Simulation summary

At the r²SCAN level, WN2 in P-6m2, no. 187 shows a volumetric mass density of 12.32 g/cm^3, an E_compound − E_competing phases of 108 meV atom⁻¹ and a cohesive energy of the solid of 6.21 eV/atom. Experimentally, WN2 (hexagonal) has a density of 7700 kg/m³.
At the r²SCAN level, Ru2P in Pnma, no. 62 shows a volumetric mass density of 9.82 g/cm^3, an E_compound − E_competing phases of 21 meV atom⁻¹, a cohesive energy of the solid of 5.77 eV/atom and an electronic density of states at the Fermi level N(E_F) of 0.67 per eV per atom. In the lab, it shows a density of 9.855 g/cm³ (x-ray).
At the r²SCAN+rVV10 level, EuBiB2O6 in R-3, no. 148 shows a volumetric mass density of 6.24 g/cm^3, an E_compound − E_competing phases of 52 meV atom⁻¹ and a cohesive energy of the solid of 5.98 eV/atom.
According to vdW-DF-cx, AsS3 in P6, no. 168 has a volumetric mass density of 2.49 g/cm^3 and an E_compound − E_competing phases of 145 meV atom⁻¹.
At the r²SCAN+rVV10 level, YPS in Pnma shows a volumetric mass density of 4.25 g/cm^3, an E_compound − E_competing phases of -61 meV atom⁻¹ and a cohesive energy of the solid of 5.50 eV/atom.
According to r²SCAN+rVV10, HfMnCsAsS2 in Cmcm, no. 63 has a volumetric mass density of 5.49 g/cm^3 and a cohesive energy of the solid of 4.67 eV/atom.
At the PBE level, Ti3Sb in P63/mmc, no. 194 shows a volumetric mass density of 6.19 g/cm^3, an E_compound − E_competing phases of 33 meV atom⁻¹, a cohesive energy of the solid of 4.98 eV/atom and an electronic density of states at the Fermi level N(E_F) of 1.54 per eV per atom.
At the r²SCAN level, SrMnO4 in I41/amd shows a volumetric mass density of 3.74 g/cm^3, an E_compound − E_competing phases of 39 meV atom⁻¹, a cohesive energy of the solid of 4.89 eV/atom and an electronic density of states at the Fermi level N(E_F) of 0.57 per eV per atom.